compound, space group, functional, binding energy per atom relative to free atoms (SOC included) [eV atom⁻¹]
orthorhombic LiMgIrO₄, Imma, r²SCAN, 4.77
orthorhombic AlTaO₄, Pnc2, r²SCAN, 6.91
monoclinic Ca₂Os₂O₇, C2, r²SCAN, 5.63
monoclinic Na₃PtO₄, P2/c, r²SCAN, 3.78